Co₃NiSi₈ (Pm3̄m), Sb(Si), 1 in 16 | LDA | ΔE_sub 1.8 eV
Mg2GeSiN4 (P21), O substituting for N (site 4 of 4), 1 in 16 | MACE-MPA-0 (machine-learned potential) | ΔE_sub -2.4 eV
titanium monosilicide (TiSi) (Cmmm), Zr(Ti), 1 in 16 | PET-MAD-S 1.6 (machine-learned potential) | ΔE_sub 0.2 eV
stannite CuZn₂GaSe₄ (I4̄2m), Hg(Cu), 1 in 4 | GGA-PBEsol | ΔE_sub 1.3 eV
GeSiO₄ (Cmmm), Ga(Ge), under +1.6% of biaxial strain in the (001) plane ({001} on the underlying tetragonal axes), 1 in 4 | GGA-PBEsol (remark: doubtful: it includes the strain energy of another functional's geometry) | ΔE_sub 1.2 eV
In₄GaAs₂Sb₃ (Cm), Zn(In) (site 3 of 4), 1 in 12 | r²SCAN+rVV10+SOC (remark: doubtful: it includes the strain energy of another functional's geometry) | ΔE_sub 0.4 eV
GaBP2 (P3m1), Mg substituting for Ga, 1 in 9 | GGA-PBEsol | ΔE_sub 0.6 eV
orthorhombic calcium chloride (Pnnm), Br(Cl), 1 in 16 | PBE+D3(BJ) (remark: doubtful: it includes the strain energy of another functional's geometry) | ΔE_sub 0.4 eV